With DFT-r2SCAN, we obtain for Ti₂Nb₅ [C2/m, No. 12] a bulk elastic modulus of 153 GPa.

Calculations on MgAl10O16 [R3m] with DFT-r2SCAN yield a bulk elastic modulus of 208 GPa.